Computed values

| Formula | Symmetry | Functional | Cell volume per atom [A^3/atom] |
|---|---|---|---|
| TiAsSe | No. 12 | r²SCAN | 18 |
| Ba$_3$HfTi$_2$O$_9$ | No. 164 | MACE-MPA-0 (machine-learned potential) | 14 |